Computed values

Within r²SCAN+D4, AuAgSr2PSb [No. 8] is found to have an energy of mixing from Sr2Ag2PSb and Sr2Au2PSb in the P-6m2 structure of 3.480 meV/atom.